Calculated properties

[r²SCAN] BBe₂F₂NaO₃ (space group C2, no. 5): shortest B–O bond length = 1.36 Å, shortest Be–F bond length = 1.52 Å, shortest Na–F bond length = 2.23 Å
[r²SCAN] Ca₃N₆Sc₂Ta (space group C2/m, no. 12): reflectance (λ = 450 nm) = 30 %, reflectance (λ = 550 nm) = 27 %, reflectance (λ = 633 nm) = 24 %, reflectance (λ = 650 nm) = 23 %